MoIrAl, (001) film, about 11 Å thick ({10-10} on the underlying hexagonal axes), with Cu for the outermost Al by HISS -> calculated electronic band gap 0.0 eV
(112̄0)-oriented Al₂NiSr surface (#166), 8.3 Å slab by GGA-PBEsol -> calculated electronic band gap 0.0 eV
CaLaIrCu (Amm2), (010) surface, 10.1 Å film by GGA-PBEsol -> calculated electronic band gap 0.0 eV
(112̄0)-oriented Al₄PAsSb₂ surface (#156), 6.2 Å slab by HSE -> calculated electronic band gap 1.2 eV
Sc3Zr (P-6m2), (11-20) surface, 4.9 Å film by HSE -> calculated electronic band gap 0.0 eV
(010)-oriented BiRh₆Mg₅ surface (#65), 6.6 Å slab by HISS -> calculated electronic band gap 0.0 eV
(101̄0)-oriented CrTl₂NaCl₆ surface (#164), 17.9 Å slab by HSE -> calculated electronic band gap 3.9 eV
KH (Fm-3m) by HSE06@PBE -> calculated electronic band gap 4.5 eV